crystal  symmetry  functional  net magnetic moment μ [μ_B/atom]
BiAgSe2  P-3m1  HSEsol  0.00
Ba2PbAs2O8  R-3m  r²SCAN  0.00